With r2SCAN + T-matrix and Boltzmann transport, we obtain for Mo on Si's site in 3C-SiC (F-43m) (charge +2, no free-carrier scattering, 1e20 defects/cm³) (remark: this method missed its lab check on dopants that give free carriers; the defect's scattering is probably a little low) a mode-averaged phonon-defect scattering rate at ν = 2 THz of 0.68 ns⁻¹, a mode-averaged phonon-defect scattering rate at ν = 3 THz of 4.9 ns⁻¹, a mode-averaged phonon-defect scattering rate at ν = 4 THz of 31 ns⁻¹, a mode-averaged phonon-defect scattering rate at ν = 6 THz of 350 ns⁻¹, a mode-averaged phonon-defect scattering rate at ν = 8 THz of 110 ns⁻¹ and a mode-averaged phonon-defect scattering rate at ν = 12 THz of 94 ns⁻¹.